First-principles data

Crystal & Space group & Functional & Density of states N(E) averaged over approximately E$_F$ ± 0.4 eV [states/eV per atom] \\
\hline
MoN & Pnma, #62 & MS0 & 0.383 \\